DFT results

FeIr4Co3 (I4/mmm); DFT-r2SCAN; cell length a 3.803 Å; c 14.19 Å
Ta5MoN6 (P31m), P_N (next to 5 Ta), 1 of 18 replaced; DFT-r2SCAN; cell length a 5.254 Å; c 5.832 Å; average nearest-neighbor distance at the 5-coordinate dopant site 2.332 Å; relative change in volume per atom 3.019 %